{"formula": "rhombohedral Sb2Po2Te", "sg": "R-3m, #166", "xc": "r2SCAN+rVV10", "average volume per atom [Å³ per atom]": 34}
{"formula": "orthorhombic LaMnSi2", "sg": "Cmcm, #63", "xc": "r2SCAN", "shear modulus μ [GPa]": 62, "Young's modulus [GPa]": 150}
{"formula": "Cu8Cr4Ge7O24", "sg": "P2/m", "xc": "r2SCAN+U", "spin-spiral energy gain over the lowest collinear state [meV per magnetic atom]": 1.2, "canting angle from collinear alignment of the spin spiral's closest spins that rotate relative to each other [degrees]": 78}
{"formula": "triclinic ZrN2O5", "sg": "P-1, #2", "xc": "r2SCAN+rVV10", "formation energy [eV per atom]": -1.5}
{"formula": "AlTiTaN4", "sg": "Pmma", "xc": "r2SCAN", "density [g/cm³]": 6.80, "signed distance to the hull of all other phases (positive above) [meV atom⁻¹]": 101, "cohesive energy of the solid [eV per atom]": 6.47, "Fermi-level density of states [per eV per atom]": 0.08}
{"formula": "monoclinic AgVO2(NO3)", "sg": "P2_1/m, #11", "xc": "r2SCAN+U+rVV10", "density [g/cm³]": 4.20, "signed distance to the hull of all other phases (positive above) [meV atom⁻¹]": 82}
{"formula": "monoclinic BiCd2Cl7", "sg": "P2_1, #4", "xc": "HSE06+D3", "calculated minimum direct energy gap [eV]": 4.55, "density [g/cm³]": 3.84, "signed distance to the hull of all other phases (positive above) [meV atom⁻¹]": 58}
{"formula": "triclinic Au2ScRuO6", "sg": "P-1, #2", "xc": "r2SCAN", "density [g/cm³]": 7.91, "signed distance to the hull of all other phases (positive above) [meV atom⁻¹]": 47, "cohesive energy of the solid [eV per atom]": 4.77, "Fermi-level density of states [per eV per atom]": 0.16}
{"formula": "SrCaAlAsO6", "sg": "Cm", "case": "(021) surface", "xc": "r2SCAN", "remark": "may be polar", "γ_surf [J/m^2]": 1.3}
{"formula": "antiperovskite MgCo3C", "sg": "Pm-3m", "case": "double counting: fixed, bands: pbesol, kelvin: 600", "xc": "PBEsol+DMFT at 600 K with a fixed double counting, paramagnetic", "energy gap from paramagnetic DMFT [eV]": 0.0, "effective mass enhancement from dynamical mean-field theory": 1.92, "linear specific-heat coefficient γ (DMFT, per f.u.) [mJ/(mol K²)]": 21.7, "maximum persistent local magnetic moment along one axis in the paramagnetic state (DMFT) [Bohr magnetons]": 0.35, "largest equal-time local moment along one axis in DMFT [Bohr magnetons]": 1.42}
{"formula": "tetragonal ZrNb2O5", "sg": "I-4m2, #119", "xc": "r2SCAN", "average volume per atom [Å³ per atom]": 13}
{"formula": "hexagonal Zr5Pb3O", "sg": "P6_3/mcm, #193", "case": "(10-12) face", "xc": "r2SCAN", "γ_surf [J/m^2]": 1.2}